Simulation summary

formula	space group	system	functional	remark	result
a-In–Ga–Zn–O with cation ratio In:Ga:Zn = 10:1:1	-	O atom (neighbours Ga at 2.05 Å (which has 6 O), In at 2.13 Å (6 O), In at 2.15 Å (5 O), In at 2.19 Å (6 O)), non-defective cell, melt-quench realization 3, spectrum broadened by 1 eV, photon energies calibrated using the experimental ZnO peak	r2SCAN with a full core hole	not checked against measurements; a learned potential made the glass	absolute height of the 1st of 3 peaks in the oxygen K-edge absorption spectrum 1.02 Mb; absolute height of the 2nd of 3 peaks in the oxygen K-edge absorption spectrum 0.77 Mb; maximum cross-section of the 3rd of 3 peaks in the O K-edge absorption spectrum 0.80 Mb
Ta-terminated rock-salt TaN(111) / bcc Mo(110) junction	-	listed bottom to top, common cell with 5:6 surface unit cells, peak strain 0.7%, successive crystals' close-packed directions rotated 19°	PBEsol + Landauer transport	the same calculation in r2SCAN missed its lab check on sharp joins of pure metals; an idealized interface	RA 1.34 fΩ m²; average interface reflection coefficient for electrons coming from the TaN below 71.1 %; mean electron reflection probability for incidence from the upper Mo 59.8 %; Landauer G/A 0.4871 ×10¹⁵ S/m²
cubic AlNi	Pm-3m	vacancy-assisted Mn migration, occupying the Ni lattice site, associated with a missing Ni atom	optB86b-vdW on r2SCAN geometries	not checked against measurements; an upper bound; activation energies built on it missed their lab check	activation energy for migration in three dimensions 2.52 eV; highest transition-state energy among the impurity hops, referenced to the ground-state impurity–vacancy complex 2.15 eV
amorphous InZnO_x (In/Zn = 5/1)	-	O atom (bonded to 3 In; 3.16 Å from the defect) at an O vacancy (charge 0; the missing O was bonded to 3 In; nearest metals In at 1.9 Å, In at 2.5 Å, In at 2.5 Å, In at 3.1 Å and In at 3.3 Å)	DFT (r2SCAN)	such values missed their lab check; a learned potential made the glass; it may ionize in a larger cell	C_Q(¹⁷O) 3.96 MHz; EFG asymmetry parameter η 0.54